| Compound | Space group | Functional | Result |
|---|---|---|---|
| Hf2TaInC2 | P63/mmc | r2SCAN meta-GGA | DOS at EF 0.23 per eV per atom |
| ZrIrP | Pnma | r2SCAN meta-GGA | mean Zr Bader volume 12.7 Å3; mean Ir Bader volume 18.3 Å3; mean P Bader volume 15.2 Å3 |
| Hf5Zr2Co2Pd | P4/mbm | r2SCAN meta-GGA | Vzz at the Zr nucleus 5.48 ×10²¹ V/m²; EFG asymmetry parameter η at the Zr site 0.22; Zr quadrupolar coupling magnitude 23.3 MHz; highest nuclear quadrupole resonance frequency of zirconium 6.93 MHz; Vzz at the Co nucleus 8.24 ×10²¹ V/m²; EFG asymmetry parameter η at the Co site 0.22 |
| Rb2Pr2USe6 | C2/m | r2SCAN+rVV10 | heat of formation -1.87 eV per atom |
| K2PtI2Br4 | I4/mmm | r2SCAN+rVV10 | me* 0.41 m0 |
| FeRh14Cu | Amm2 | r2SCAN meta-GGA | DOS at EF 1.26 per eV per atom |
| TlIn2GaSe4 | I222 | r2SCAN+rVV10 shifted to the HSE06 gap | n(0) 3.07; high-frequency dielectric constant 9.41; optical constant n at 589 nm 3.70; zero-frequency electronic birefringence Δn(0) 0.215; birefringence value (Δn) at λ = 589 nm 0.162; energy at which direct absorption first reaches 1 per micrometre 1.86 eV |
| Fe2Pd8Te | C2/m | r2SCAN meta-GGA | Te 5p orbital occupancy per atom 3.9; centre of gravity of the occupied Te 5p states with respect to the Fermi energy -5.16 eV |
| ScNbB4 | P6/mmm | r2SCAN meta-GGA | theoretical energy gap 0.00 eV |
| HfTa(PO4)3 | R3c | r2SCAN meta-GGA | modulus of rigidity 43.4 GPa; Young's modulus E 114 GPa; Poisson's ratio ν 0.31; crystallographic density Dx 4.28 g/cm^3; bulk modulus −V(∂P/∂V) 79.0 GPa; A^U 2.7 |
| PbEu(OH)2Br2 | Cm | r2SCAN meta-GGA | theoretical smallest direct band-gap energy Eg,dir 0.16 eV; theoretical fundamental gap including spin–orbit effects 0.00 eV |
| Sr6CuAg2 | C2/m | r2SCAN meta-GGA | Vzz at the Cu nucleus 0.83 ×10²¹ V/m²; EFG asymmetry parameter η at the Cu site 0.34; Cu quadrupolar coupling magnitude 4.40 MHz; highest nuclear quadrupole resonance frequency of copper 2.24 MHz; Vzz at the Ag nucleus -2.92 ×10²¹ V/m²; EFG asymmetry parameter η at the Ag site 0.69 |